Computed values

crystal, symmetry, system, functional, remark, result, experiment
CuNaSe, "P4/nmm, tetragonal", -, r2SCAN, -, formation enthalpy -0.73 eV per atom, -
BiRbS₂, "R3̄m, rhombohedral", -, r2SCAN, -, exothermicity of the O₂ uptake reaction 4.56 eV per molecule; relative mass taken up as O₂ in the first step 8.9 %, -
B2O3, Pbcn, -, DD-r²SCANH, -, calculated band gap E_g 12.72 eV, B2O3 (phase not stated): band gap = 9.0 eV
TcLu₂O₅, "C2/m, monoclinic", -, r2SCAN, -, formation enthalpy -3.06 eV per atom, -
CrLiF₄, "P2/c, monoclinic", -, PBE, -, cell volume per atom 11.1 Å3/atom, -
La₂TeO₆, "P2₁/c, monoclinic", spin-restricted, r²SCAN+rVV10, -, mass per unit volume 6.14 g/cm^3; atomisation energy per atom 5.87 eV per atom, -
AlGaTe₂, "Pna2₁, orthorhombic", -, r2SCAN, -, net magnetization 0.00 μ_B/atom, -
In₄Pt₂Th₅, "Pbam, orthorhombic", -, "PBEsol, quasi-harmonic to first order", -, average linear thermal expansion coefficient at 300 K (PBEsol) 9.9 ppm/K; average linear thermal expansion coefficient from 300 to 1000 K calculated with PBEsol 10.1 ppm/K; GGA-PBEsol mean Grüneisen coefficient at 300 K 1.66; PBEsol thermal pressure coefficient at 300 K 2.68 MPa/K, -
MnCoNd₂O₆, "P2₁/m, monoclinic", -, HSE06, 4f levels left out, Heyd–Scuseria–Ernzerhof (HSE06) energy gap E_g 0.00 eV, -
ZrCs₂O₃, "Cmcm, orthorhombic", -, HSE06, -, calculated smallest valence-to-conduction band separation at the same k-point 5.40 eV, -
Os₃Hf, "Pm3̄m, cubic", -, PBE, -, shear modulus μ 114.1 GPa; tensile modulus 302 GPa, -
Cs3FeWO5, Cmc21, -, r²SCAN+U, -, formation enthalpy -1.90 eV per atom, -
Ta₃GaTl₂O₁₀, "P1, triclinic", -, r2SCAN, -, cell volume per atom 15.2 Å3/atom, -
Fe₂CoNa₂O₅, "P2₁, monoclinic", -, r2SCAN, -, formation enthalpy -1.62 eV per atom, -
Ni₃NaK₂O₆, "P2/m, monoclinic", -, r²SCAN+U, -, cell volume per atom 13.1 Å3/atom, -
Al₃Mo, "C2/m, monoclinic", -, r2SCAN, -, net magnetization 0.00 μ_B/atom, -
Mn₂BaP₂, "I4/mmm, tetragonal", -, r²SCAN+rVV10, -, mass per unit volume 4.91 g/cm^3; signed distance to the hull of all other phases (positive above) -209 meV atom⁻¹; atomisation energy per atom 4.31 eV per atom, -
AlSc₂, "P6₃/mmc, hexagonal", -, "PBEsol, at 300 K with vibrations", -, "finite-temperature volume V at 300 K (DFT-PBEsol, vibrations included) 20.90 Å3/atom", -
Ir₂SnS₃, "P2₁, monoclinic", -, HSE06, -, calculated band gap E_g 0.00 eV, -
SrNa, "Cmcm, orthorhombic", -, PBE, -, cell volume per atom 46.7 Å3/atom, -
BiAsTe₃, "C2/m, monoclinic", -, r²SCAN+D4, -, mass per unit volume 6.84 g/cm^3; signed distance to the hull of all other phases (positive above) 31 meV atom⁻¹, -
Ir₆Ca₂B, "Fm3̄m, cubic", -, PBE, -, formation enthalpy -0.21 eV per atom, -
MnBO₃, "C2/c, monoclinic", -, r²SCAN+U, -, formation enthalpy -2.34 eV per atom, -
Ta₂Hf₃Fe₂O₁₃, "Cm, monoclinic", -, PBE, -, max. atomic moment 3.34 μB; magnetisation μ_0M 0.00 T; energy by which FM order is favored over the best competing order -6 meV per magnetic atom, -